First-principles data

Crystal; Case; Theory; Remark; Result
a free neutral Cd atom; lowest spin-unrestricted state found; scalar-relativistic r²SCAN; -; "net number of unpaired spins 0.00; highest occupied orbital energy -5.84 eV"
pair of neutral F and Na atoms in vacuum; lowest state identified, spin-unrestricted SCF; scalar-relativistic r²SCAN; -; "net unpaired electron count at an internuclear distance of 1.2 Å 0.00; net unpaired electron count at an internuclear distance of 1.3 Å 0.00; net unpaired electron count at an internuclear distance of 1.4 Å 0.00; net unpaired electron count at an internuclear distance of 1.5 Å 0.00"
pair of neutral Fe and Ba atoms in vacuum; lowest state identified, spin-unrestricted SCF; scalar-relativistic MP2; unlike r2SCAN's; "net unpaired electron count at an internuclear distance of 0.4 Å 2; net unpaired electron count at an internuclear distance of 0.5 Å 2"
pair of neutral Mg and Rb atoms in vacuum; lowest state identified, spin-unrestricted SCF; scalar-relativistic r²SCAN; -; "net unpaired electron count at an internuclear distance of 1.1 Å 1; net unpaired electron count at an internuclear distance of 1.2 Å 1; net unpaired electron count at an internuclear distance of 1.3 Å 1; net unpaired electron count at an internuclear distance of 1.4 Å 1; net unpaired electron count at an internuclear distance of 1.5 Å 1; net unpaired electron count at an internuclear distance of 1.6 Å 1"
an isolated pair of neutral Mn and Se atoms; lowest electronic state found, spin-unrestricted; scalar-relativistic CCSD(T); unlike r2SCAN's; "net unpaired electron count at an internuclear distance of 1.2 Å 1; net unpaired electron count at an internuclear distance of 1.3 Å 1"
an isolated pair of neutral Mn and Co atoms; lowest electronic state found, spin-unrestricted; scalar-relativistic Hartree-Fock; unlike r2SCAN's; "net unpaired electron count at an internuclear distance of 0.35 Å 0.00; net unpaired electron count at an internuclear distance of 1.3 Å 4; net unpaired electron count at an internuclear distance of 1.8 Å 4; net unpaired electron count at an internuclear distance of 2 Å 8"
pair of neutral S and Te atoms in vacuum; lowest state identified, spin-unrestricted SCF; scalar-relativistic r²SCAN; -; "net unpaired electron count at an internuclear distance of 0.8 Å 2; net unpaired electron count at an internuclear distance of 0.9 Å 2; net unpaired electron count at an internuclear distance of 1 Å 2; net unpaired electron count at an internuclear distance of 1.1 Å 2; net unpaired electron count at an internuclear distance of 1.2 Å 2; net unpaired electron count at an internuclear distance of 1.3 Å 2"
pair of neutral O and Zr atoms in vacuum; lowest state identified, spin-unrestricted SCF; scalar-relativistic r²SCAN; spin-contaminated, so the true ground state's may differ; "net unpaired electron count at an internuclear distance of 0.7 Å 0.00; net unpaired electron count at an internuclear distance of 0.8 Å 0.00"
pair of neutral Sr and Mo atoms in vacuum; lowest state identified, spin-unrestricted SCF; scalar-relativistic LDA; unlike r2SCAN's; "net unpaired electron count at an internuclear distance of 0.3 Å 2; net unpaired electron count at an internuclear distance of 1.4 Å 2; net unpaired electron count at an internuclear distance of 1.5 Å 2; net unpaired electron count at an internuclear distance of 1.6 Å 2; net unpaired electron count at an internuclear distance of 1.8 Å 2"
an isolated pair of neutral Na and Al atoms; lowest electronic state found, spin-unrestricted; scalar-relativistic ωB97M-V; unlike r2SCAN's; "net unpaired electron count at an internuclear distance of 2.4 Å 0.00; net unpaired electron count at an internuclear distance of 2.6 Å 0.00"
pair of neutral Cr and Os atoms in vacuum; lowest state identified, spin-unrestricted SCF; scalar-relativistic r²SCAN; -; "net unpaired electron count at an internuclear distance of 0.7 Å 2; net unpaired electron count at an internuclear distance of 0.8 Å 2; net unpaired electron count at an internuclear distance of 0.9 Å 2; net unpaired electron count at an internuclear distance of 1 Å 2; net unpaired electron count at an internuclear distance of 1.1 Å 2; net unpaired electron count at an internuclear distance of 1.2 Å 2"
pair of neutral C and N atoms in vacuum; lowest state identified, spin-unrestricted SCF; scalar-relativistic r²SCAN; -; "net unpaired electron count at an internuclear distance of 0.6 Å 1; net unpaired electron count at an internuclear distance of 0.7 Å 1; net unpaired electron count at an internuclear distance of 0.8 Å 1; net unpaired electron count at an internuclear distance of 0.9 Å 1; net unpaired electron count at an internuclear distance of 1 Å 1"
an isolated pair of neutral Ru and Sb atoms; lowest electronic state found, spin-unrestricted; scalar-relativistic Hartree-Fock; unlike r2SCAN's; "net unpaired electron count at an internuclear distance of 0.45 Å 5; net unpaired electron count at an internuclear distance of 0.5 Å 7; net unpaired electron count at an internuclear distance of 1.3 Å 3; net unpaired electron count at an internuclear distance of 1.4 Å 3; net unpaired electron count at an internuclear distance of 1.5 Å 5; net unpaired electron count at an internuclear distance of 1.6 Å 3"
pair of neutral Sr and Cd atoms in vacuum; lowest state identified, spin-unrestricted SCF; scalar-relativistic Hartree-Fock; unlike r2SCAN's; "net unpaired electron count at an internuclear distance of 0.3 Å 4; net unpaired electron count at an internuclear distance of 2.8 Å 2"
pair of neutral Sb and Ir atoms in vacuum; lowest state identified, spin-unrestricted SCF; scalar-relativistic r²SCAN; -; "net unpaired electron count at an internuclear distance of 1 Å 2; net unpaired electron count at an internuclear distance of 1.1 Å 2; net unpaired electron count at an internuclear distance of 1.2 Å 2; net unpaired electron count at an internuclear distance of 1.3 Å 2; net unpaired electron count at an internuclear distance of 1.4 Å 0.00; net unpaired electron count at an internuclear distance of 1.5 Å 0.00"
pair of neutral Be and S atoms in vacuum; lowest state identified, spin-unrestricted SCF; scalar-relativistic MP2; "less sure, as one determinant describes the pair poorly; unlike r2SCAN's"; net unpaired electron count at an internuclear distance of 0.07 Å 0.00
pair of neutral Ar and Xe atoms in vacuum; lowest state identified, spin-unrestricted SCF; scalar-relativistic r²SCAN; -; "net unpaired electron count at an internuclear distance of 0.7 Å 2; net unpaired electron count at an internuclear distance of 0.8 Å 2; net unpaired electron count at an internuclear distance of 0.9 Å 2; net unpaired electron count at an internuclear distance of 1 Å 2; net unpaired electron count at an internuclear distance of 1.1 Å 2; net unpaired electron count at an internuclear distance of 1.2 Å 2"
pair of neutral Ne and Ir atoms in vacuum; lowest state identified, spin-unrestricted SCF; scalar-relativistic r²SCAN; -; "net unpaired electron count at an internuclear distance of 2.2 Å 3; net unpaired electron count at an internuclear distance of 2.4 Å 3; net unpaired electron count at an internuclear distance of 2.6 Å 3; net unpaired electron count at an internuclear distance of 2.8 Å 3"
an isolated pair of neutral Ar and I atoms; lowest electronic state found, spin-unrestricted; scalar-relativistic r²SCAN; spin-contaminated, so the true ground state's may differ; net unpaired electron count at an internuclear distance of 0.25 Å 1
an isolated pair of neutral Ne and P atoms; lowest electronic state found, spin-unrestricted; scalar-relativistic r²SCAN; -; "net unpaired electron count at an internuclear distance of 0.8 Å 1; net unpaired electron count at an internuclear distance of 0.9 Å 1; net unpaired electron count at an internuclear distance of 1 Å 1; net unpaired electron count at an internuclear distance of 1.1 Å 1; net unpaired electron count at an internuclear distance of 1.2 Å 1; net unpaired electron count at an internuclear distance of 1.3 Å 1"
pair of neutral Xe and Pb atoms in vacuum; lowest state identified, spin-unrestricted SCF; scalar-relativistic r²SCAN; -; "net unpaired electron count at an internuclear distance of 0.4 Å 2; net unpaired electron count at an internuclear distance of 0.45 Å 2; net unpaired electron count at an internuclear distance of 0.5 Å 2; net unpaired electron count at an internuclear distance of 0.7 Å 4; net unpaired electron count at an internuclear distance of 0.8 Å 4; net unpaired electron count at an internuclear distance of 0.9 Å 2"
pair of neutral V and Cu atoms in vacuum; lowest state identified, spin-unrestricted SCF; scalar-relativistic PBE0; unlike r2SCAN's; net unpaired electron count at an internuclear distance of 0.5 Å 0.00
pair of neutral F and Cr atoms in vacuum; lowest state identified, spin-unrestricted SCF; scalar-relativistic r²SCAN; -; "net unpaired electron count at an internuclear distance of 0.4 Å 1; net unpaired electron count at an internuclear distance of 0.45 Å 1; net unpaired electron count at an internuclear distance of 0.5 Å 1; net unpaired electron count at an internuclear distance of 0.6 Å 1; net unpaired electron count at an internuclear distance of 0.7 Å 1; net unpaired electron count at an internuclear distance of 0.8 Å 1"
pair of neutral Mg and S atoms in vacuum; lowest state identified, spin-unrestricted SCF; scalar-relativistic MP2; unlike r2SCAN's; "net unpaired electron count at an internuclear distance of 0.125 Å 2; net unpaired electron count at an internuclear distance of 0.15 Å 2; net unpaired electron count at an internuclear distance of 0.3 Å 2"
an isolated pair of neutral Al and Cr atoms; lowest electronic state found, spin-unrestricted; scalar-relativistic r²SCAN; -; "net unpaired electron count at an internuclear distance of 1.3 Å 3; net unpaired electron count at an internuclear distance of 2.4 Å 5"
pair of neutral Te and Cs atoms in vacuum; lowest state identified, spin-unrestricted SCF; scalar-relativistic r²SCAN; -; net unpaired electron count at an internuclear distance of 2.8 Å 1
pair of neutral Nb and Bi atoms in vacuum; lowest state identified, spin-unrestricted SCF; scalar-relativistic MP2; "less sure, as one determinant describes the pair poorly; unlike r2SCAN's"; net unpaired electron count at an internuclear distance of 1.5 Å 2
pair of neutral K and I atoms in vacuum; lowest state identified, spin-unrestricted SCF; scalar-relativistic r²SCAN; spin-contaminated, so the true ground state's may differ; net unpaired electron count at an internuclear distance of 0.3 Å 2
pair of neutral Rh and Cs atoms in vacuum; lowest state identified, spin-unrestricted SCF; scalar-relativistic r²SCAN; spin-contaminated, so the true ground state's may differ; "net unpaired electron count at an internuclear distance of 0.7 Å 0.00; net unpaired electron count at an internuclear distance of 0.9 Å 0.00"
pair of neutral Ne and Nb atoms in vacuum; lowest state identified, spin-unrestricted SCF; scalar-relativistic ωB97M-V; unlike r2SCAN's; "net unpaired electron count at an internuclear distance of 1.4 Å 3; net unpaired electron count at an internuclear distance of 1.5 Å 3; net unpaired electron count at an internuclear distance of 1.6 Å 3"
an isolated pair of neutral Ag and W atoms; lowest electronic state found, spin-unrestricted; scalar-relativistic r²SCAN; -; "net unpaired electron count at an internuclear distance of 1.1 Å 3; net unpaired electron count at an internuclear distance of 1.2 Å 3; net unpaired electron count at an internuclear distance of 1.3 Å 3; net unpaired electron count at an internuclear distance of 1.4 Å 5; net unpaired electron count at an internuclear distance of 1.5 Å 5; net unpaired electron count at an internuclear distance of 1.6 Å 5"
pair of neutral N and Ni atoms in vacuum; lowest state identified, spin-unrestricted SCF; scalar-relativistic r²SCAN; -; "net unpaired electron count at an internuclear distance of 0.4 Å 1; net unpaired electron count at an internuclear distance of 0.45 Å 3; net unpaired electron count at an internuclear distance of 0.5 Å 3; net unpaired electron count at an internuclear distance of 0.6 Å 3; net unpaired electron count at an internuclear distance of 0.7 Å 3; net unpaired electron count at an internuclear distance of 0.8 Å 3"